Calculated properties

[RPBE] N at the Σ3 (111)[1-10] symmetric tilt grain boundary (coherent twin) in fcc Ir, 1.3 solute atoms per nm² (remark: the same calculation in r2SCAN missed its lab check): E_seg at the most stable site (reference: most stable site in bulk Ir, negative = bound) = -0.07 eV